Simulation summary

Q: What does HSE06 give for an N vacancy near the interface of Si3N4 on the polar faces of GaN (3.4 Å into the amorphous Si3N4 from interface 1, the Ga face, (0001), of GaN against Si3N4, at a site bonded to 3 Si) (remark: one site in one model; this method missed its lab check)?
A: The vertical level above valence band of GaN (charge +1 to 0) is 3.79 eV, the relaxation energy after the vertical transition (charge +1 to 0) is 1.05 eV, the vertical level above valence band of GaN (charge 0 to +1) is 1.71 eV, the relaxation energy after the vertical transition (charge 0 to +1) is 1.03 eV and the mass-weighted displacement ΔQ between the charge states (+1/0) is 3.4 amu^½ Å.